DFT results

We ran LDA on L12 Co3Ta (at a pressure of 5 GPa) (remark: doubtful: it includes the strain energy of another functional's geometry) and found that its ΔH relative to R-3m is 5.19 meV atom⁻¹.
When nickel dichloride in Fm-3m (at a pressure of 3 GPa) is calculated with LDA (remark: doubtful: it includes the strain energy of another functional's geometry), the ΔH relative to R-3m is 522.2 meV atom⁻¹.
We ran rSCAN on TiHfSe4 in P21/c (at a pressure of 6 GPa) (remark: doubtful: it includes the strain energy of another functional's geometry) and found that its ΔH relative to R-3m is -208.3 meV atom⁻¹.
When antimony tritelluride in C2/c (at a pressure of 2 GPa) is calculated with PET-OMat-S (machine-learned potential) (remark: doubtful: it includes the strain energy of another functional's geometry), the ΔH relative to R-3m is 120.6 meV atom⁻¹.